Cu adsorbed on free-standing monolayer 1T-SnS2 was studied in rev-vdW-DF2 (remark: such values missed their lab check), where its E(+1/+2) - E_VBM equals -0.81 eV, its E_CBM - E(+1/+2) equals 2.29 eV, its CTL (+2/+1) w.r.t. vacuum equals -7.75 eV, its E(0/+1) - E_VBM equals 0.85 eV, its E_CBM - E(0/+1) equals 0.63 eV and its CTL (+1/0) w.r.t. vacuum equals -6.10 eV.
Within r2SCAN on r2SCAN+rVV10 geometries, a free-standing (001) film of 4 cation layers cut from polar orthorhombic (Pca21) Hf0.5Zr0.5O2 (polar axis c, Hf and Zr in alternate planes, with 2 × (O replaced by 2 F) on each face per 26 Å² cell, faces named by its polarization as cut) (remark: not checked against measurements; the film left that phase as it relaxed, and what it became depends on the search; rough, as the bare film leaves this phase) is found to have an energy of the exchange reaction between the bare film and HF, evolving H2O, per O replaced by 2 F (negative if exothermic) of -2.565 eV.
C_{N} in beta-Si3N4 (C3 geometry, q = +1) was studied in HSE06 at r2SCAN's lattice, where its carbon–nitrogen bond distance in the defect center equals 1.675 Å.
Within scalar-relativistic CCSD(T), an isolated system of one neutral rubidium atom and one neutral mercury atom (lowest electronic state found, classical scattering, repulsive part of the potential, vs. center-of-mass energy) (remark: not checked against measurements) is found to have a momentum-transfer cross section at 100 eV of 5.43 Å², a momentum-transfer cross section at 300 eV of 3.44 Å², a momentum-transfer cross section at 1000 eV of 1.97 Å² and a momentum-transfer cross section at 3000 eV of 1.08 Å².
A surface O atom (bonded to H and Si, and to Mo of the adsorbate; donating an H bond to O; 0.2 Å below the adsorbate-free surface's top heavy atom) beside the adsorbed product of the step O-MoCl4* + iPrOH → O-MoCl3(OiPr)* + HCl (earlier: MoCl5 binds at O-H and loses Cl as HCl) on SiO2(101) (α-cristobalite, single SiOH: 4.9 nm⁻²) (adsorption density 0.61 nm⁻²) was studied in r2SCAN ΔSCF on r2SCAN+rVV10 geometries (remark: its lab check passed, but had no case like this; the product may have lower forms), where its O 1s binding energy (referenced to the vacuum level of the adsorbate-free surface, calibrated to one measured line) equals 538.97 eV, its O 1s binding energy shift relative to the substrate peak equals 1.00 eV, its initial-state contribution to the O 1s core-level shift relative to the substrate peak equals 1.14 eV and its relaxation contribution to the O 1s chemical shift with respect to the substrate peak equals -0.14 eV.
Within HSE06, Sc-doped wurtzite AlN with Sc on 41.7% of cation sites (zero pressure, one Al28Sc20N48 SQS, single-domain state) (remark: functionals disagree widely) is found to have an e33 of 2.86 C/m².
Cu_{i} in zincblende AlP (1×10²⁰ cm⁻³ of defects in the +1 charge state, neglecting phonon-carrier scattering) was studied in r2SCAN + T-matrix and Boltzmann transport (remark: this method missed its lab check on dopants that give free carriers; the defect's scattering is probably a little low), where its k_L (T = 200 K) equals 67.2 W/m·K, its k_L (T = 400 K) equals 38.2 W/m·K and its k_L (T = 600 K) equals 27.1 W/m·K.
Within HSE06, a Si atom (bonded to 1 O at 1.68 Å, 2 Ge at 2.38 to 2.41 Å and 1 Si at 2.42 Å; 1.3 Å into the Si0.75Ge0.25 from the interface) in a stack of SiO2 on fully relaxed (001) Si0.75Ge0.25 (remark: one small model of the interface; the alloy is an ordered stand-in) is found to have a ground-state Si partial charge from intrinsic atomic orbitals of 0.59 e.
Hf0.5Zr0.5O2:Er (Pca2₁, 6.25% cation-site substitution, 1.56% of O sites vacant for charge balance) ((111)-oriented film at -2% biaxial strain, single Hf15Zr15Er2O63 special quasirandom structure) was studied in LDA (remark: not checked against measurements), where its ⟨ε^S⟩, static relative permittivity equals 22.2, its static relative permittivity ε_r along the film normal at constant strain equals 22.6, its average high-frequency dielectric constant ε_∞ equals 5.26, its static dielectric constant along the long a axis at fixed strain equals 19.1, its strain-clamped static dielectric constant ε_bb equals 23.2 and its static dielectric constant parallel to the polarization axis c at constant strain equals 24.2.
A Ga atom (bonded to 4 O; 2.48 Å from the defect) at an O vacancy holding two H (charge +2; as one H on metal and a hydroxyl; the missing O was bonded to 1 In, 1 Ga and 1 Zn; nearest metals Zn at 1.9 Å, Ga at 2.0 Å, In at 2.5 Å, Ga at 2.7 Å and Ga at 3.1 Å) in a-InGaZnO4 was studied in r2SCAN (remark: not checked against measurements; a learned potential made the glass; without the cell's charged background, about 0.2 eV higher per unit of positive charge; with the core hole its sign may differ), where its initial-state Ga 1s core-level shift (CLS) from the mean Ga binding energy in the defect-free film equals 0.68 eV and its defect-induced initial-state shift in the Ga 1s binding energy of the same atom equals 0.59 eV.
amorphous In-Zn oxide (In:Zn = 1:3) (defect-free) was studied in HSE06 on r2SCAN geometries (remark: such values missed their lab check; a learned potential made the glass), where its mean size of the quadrupole coupling C_Q of ⁶⁷Zn (highest of 4 quenched samples) equals 21.7 MHz and its scatter (1σ) of the mean size of the quadrupole coupling C_Q of ⁶⁷Zn (over 4 quenched samples) equals 0.6 MHz.
Within LAK with a full core hole on r2SCAN geometries, an O atom (neighbours Ga at 1.87 Å (which has 5 O), Zn at 1.97 Å (4 O), In at 2.23 Å (5 O), In at 2.31 Å (6 O); 2.96 Å from the defect) at an O vacancy (charge 0; the missing O was bonded to 2 In and 2 Zn; nearest metals Zn at 1.6 Å, Zn at 1.7 Å, In at 1.9 Å, In at 2.6 Å and Ga at 3.4 Å) in non-crystalline In–Ga–Zn oxide with [In]:[Ga]:[Zn] = 2:1:2 (broadened by 1 eV, energy scale aligned to the experimental peak of ZnO) (remark: not checked against measurements; a learned potential made the glass) is found to have a σ_peak (O K-edge absorption, 1st of 2 peaks) of 0.93 Mb and an oxygen K-edge photoabsorption cross section at peak 2 of 2 of 1.09 Mb.